Simulation summary

amorphous InGaZnO4 of low density (5.53 g/cm³), In atom (neighbours O at 2.07, 2.11, 2.15, 2.15 and 2.29 Å; H at 2.01 Å; nearest metal Ga at 3.00 Å; 2.01 Å from the defect) at an O vacancy holding one H (charge 0; as H on metal; the missing O was bonded to 2 In, 1 Ga and 1 Zn; nearest metals Zn at 1.6 Å, In at 2.1 Å, In at 2.7 Å, Ga at 3.2 Å and Zn at 3.5 Å) / r²SCAN (remark: a learned potential made the glass; this form is never the stable one in HSE06) / s contribution to the local spin moment in the PAW sphere 0.010 electrons / p-electron spin moment of the atom within its PAW sphere 0.014 electrons / d spin density integrated over the atom's PAW sphere 0.010 electrons